Computed values

At the RPBE level, a nanosheet of AlN shows an ionization energy of 5.19 eV.